[rev-vdW-DF2 on r²SCAN+rVV10 geometries] single Rh atom on suspended single-layer 1H-WS₂ with one V_S in the top face (remark: not checked against measurements): Eb(top→bottom) through the sheet, referenced to the landing site = 5.45 eV, crossing barrier from the lower face to the upper face, with the landed adatom as initial state = 3.49 eV
[RPBE on r²SCAN+rVV10 geometries] one Ca atom on a perfect InSe monolayer without a substrate (remark: not checked against measurements; may not be converged; a trap on the path costs more to leave): trans-sheet penetration energy barrier measured from the as-landed position = 1.03 eV